First-principles data

gallium monoxide (GaO) (P4<sub>1</sub>2<sub>1</sub>2), point defect H<sub>i</sub>, in the growth that favours it most by r²SCAN with HSE06 band edges → formation energy in the +1 charge state with the Fermi level at the valence band maximum -0.71 eV, formation energy in the -1 charge state with the Fermi level at the valence band maximum 4.79 eV
calcium orthostannate (Ca<sub>2</sub>SnO<sub>4</sub>) (Imma), point defect V<sub>Sn</sub> by r²SCAN with HSE06 band edges (remark: further charges may be stable) → unpaired-spin count for q = +2 0.00, unpaired-spin count for q = +1 1, unpaired-spin count for q = 0 0.00, unpaired-spin count for q = -1 1, unpaired-spin count for q = -2 2, unpaired-spin count for q = -3 1
Mn2SiO4 (Pnma), (100) surface, ending in Mn over 2 O by r²SCAN+U → calculated surface bandgap E<sub>g</sub> 2.36 eV
Fe<sub>x</sub>Mn<sub>1−x</sub>Si (x = 0.25) (P2<sub>1</sub>3), random alloy by r²SCAN → ΔE<sub>f</sub> -0.3 eV per atom
Sb<sub>2</sub>SrZn (Pnma), (001) facet, Sb2SrZn termination above Sb2SrZn by r²SCAN+rVV10 → outward displacement of the outermost Sr atoms relative to the slab centre -0.24 Å, outward displacement of the outermost Zn atoms relative to the slab centre -0.61 Å
B<sub>2</sub>Li<sub>2</sub>Na<sub>2</sub>O<sub>5</sub> (Cmcm), (100) facet, B2Li2Na2O5 termination above B2Li2Na2O5 by r²SCAN → filled surface-state position with respect to the VB maximum 0.98 eV, lowest empty surface level below the bottom of the conduction band 0.76 eV, isotropic surface stress f (tensile positive) 0.2 N/m
BeSe<sub>4</sub>Zn<sub>3</sub> (P-43m), point defect Zn<sub>Se</sub> by r²SCAN with HSE06 band edges → zero-phonon line energy E<sub>ZPL</sub> for capture of an electron by the defect with charge +1 1.50 eV, reorganization energy for electron capture by the q = +1 defect 0.76 eV, mean phonon energy E<sub>ph</sub> for capture of an electron by the +1 charge state 24 meV, S (Huang–Rhys, lower bound) for e⁻ capture at q = +1 32.2, classical CC-diagram barrier to nonradiative electron trapping by a defect of charge +1 0.18 eV, PL band maximum ħω_max for radiative capture of a CBM electron in charge state +1 0.74 eV
C14 Laves phase Fe<sub>2</sub>Ta, (10-11) facet, a half layer of Fe termination above 2 Fe by r²SCAN → sphere-integrated magnetic moment of the topmost iron atoms 2.81 Bohr magnetons
Ba<sub>2</sub>Nb<sub>6</sub>O<sub>21</sub>Te<sub>2</sub> (C2/m), (111) facet, O termination above O, Te, O, Ba and O, from the bulk band edges by r²SCAN → electron affinity χ 4.6 eV
high-temperature germanium diselenide by r²SCAN+rVV10 → V/N 29 Å³ per atom
TiW3 (Fm-3m), (110) surface, ending in TiW3 over TiW3 by r²SCAN → E<sub>surf</sub> 3.0 J/m2
SnP2O3Cl8 (P-1), (010) surface, ending in Cl over Cl, Cl and Cl, from the bulk band edges by r²SCAN+rVV10 → electron affinity χ 3.9 eV